A surface Mo atom (bonded to H and 10 Mo, and to C and Si of the adsorbate; 0.1 Å above the adsorbate-free surface's top heavy atom; one of 2 alike) beside the adsorbed product of the step SiHMe3 → SiMe3* + H* on clean Mo(110) (adsorbate coverage of 0.89 per nm²) was studied in RPBE ΔSCF on r²SCAN+rVV10 geometries (remark: its lab check passed, but had no case like this; the product may have lower forms), where its Mo 3d5/2 XPS peak position on a Fermi-referenced binding-energy scale calibrated with one measured line equals 227.81 eV and its molybdenum 3d5/2 core-electron binding energy shift (ΔCEBE) from the same level in the substrate equals -0.09 eV.